{"compound": "amorphous InGaZnO4", "system": "H atom (of a hydroxyl; nearest O at 0.974 and 2.27 Å; its O has In at 2.23 Å (which has 5 O), In at 2.28 Å (6 O), In at 2.52 Å (6 O)) at interstitial H (charge +1; as a hydroxyl; nearest metals In at 2.4 Å, In at 2.6 Å, Ga at 2.9 Å, In at 3.0 Å and Ga at 3.1 Å)", "method": "DFT-r2SCAN", "remark": "such values missed their lab check, which had only other elements; a learned potential made the glass", "²H QCC (C_Q) [MHz]": 0.277, "η (EFG)": 0.08}